{"formula": "Ga4AlAs5", "sg": "I-4m2", "case": "Te substituting for As (site 1 of 3), 1 in 15", "xc": "PBEsol", "substitution energy E_sub [eV]": 1.09}
{"formula": "SrMg3Hf2Zr2Sb8", "sg": "C2/m", "xc": "r²SCAN", "alloy formation enthalpy from the P2/m parent compounds Mg2HfZrSb4 and Sr2HfZrSb4 [meV atom⁻¹]": 31.33}